Calculations on the reaction CCF2* → CCF* + F* on Ir(111) with RPBE//rev-vdW-DF2 yield an intrinsic activation energy of the surface step, from the adsorbed reactant of 1.00 eV.
Calculations on the initial uptake of tetrakis(tert-butoxo)hafnium after the inhibitor pyridine (100 Pa; a layer with a one-molecule gap in each cell wherever it stays) on bare Cu(111) surface relative to amorphous HfO2 with 6.7 OH nm⁻² (10 Pa precursor partial pressure) with transition-state theory on optB88-vdW//r2SCAN+rVV10 (no better than guessing on published processes) (remark: r2SCAN+rVV10 missed its lab check on sticking probabilities; first steps on ideal surfaces, not a film's selectivity; one patch of a glass that a learned potential made; the limits are for a further step that takes 1 s or no time; this approach missed its lab check on selectivity; uptake on Cu(111) is rough) yield a lower bound on the orders of magnitude by which uptake is faster on Cu(111) than on HfO2 at 250 °C of -4.0, a lower bound on the orders of magnitude by which uptake is faster on Cu(111) than on HfO2 at 350 °C of -6.5, an upper limit of log10(R_Cu(111)/R_HfO2) for uptake at 250 °C of -1.0 and an upper limit of log10(R_Cu(111)/R_HfO2) for uptake at 350 °C of -2.1.
Calculations on an unsupported (001) nanosheet comprising 6 cationic layers of m-Hf0.5Zr0.5O2 (P21/c) (alternate-plane Hf/Zr ordering, N-for-O substitution at 1 × (2 for 3) per 27 Å² of each face) with one-shot HSE06 on r2SCAN+rVV10 orbitals and geometries (remark: not checked against measurements) yield a surface energy σ (mean of both faces, relative to the crystal and free NH3 and H2O at 0 K) of 4.62 J/m2, an E − E_ref (ref.: bulk monoclinic P21/c with isolated NH3 and H2O at 0 K) of 1278.0 meV per cation, a relative energy of the parent bulk polymorph, referenced to bulk monoclinic P21/c of 0.1 meV per cation, an energy of the substituted film plus released H2O minus that of the bare film plus consumed NH3, per 3 O replaced by 2 N of 5.105 eV and an ionization energy shift with respect to the bare film (referenced to the bulk band edge, average of both faces) of 0.31 eV.
Calculations on the gas-phase electron-impact dissociative ionization e + MoO2F → MoOF⁺ + O + 2e with r2SCAN-D4//ωB97X-D3(BJ) (remark: not checked against measurements) yield a 0 K thermochemical threshold energy of 15.10 eV.